Computed values

DFT-r2SCAN predicts that Pt2SnSb [P-6m2, #187] has a Young's modulus of 118 GPa.
DFT-r2SCAN gives Sr12GdBi10Cu12ScS36 [Pm, #6] a Young's modulus of 71 GPa.
DFT-r2SCAN gives Pr6Dy9H4O15F11 [Cm, #8] a Young's modulus of 167 GPa.
DFT-r2SCAN gives Sc5Zr7Ni8Cu4Sn12 [Cm, #8] a Young's modulus of 169 GPa.
DFT-r2SCAN gives Co3SbTe3Se2 [P21, #4] a Young's modulus of 138 GPa.
DFT-r2SCAN predicts that Be4BPS4 [R3m] has a Young's modulus of 199 GPa.
r2SCAN+rVV10 gives LiSbSeS [Pnma, #62] a Young's modulus of 29 GPa.
DFT-PBEsol gives AgAl2O4 [P21/m, #11] a Young's modulus of 127 GPa.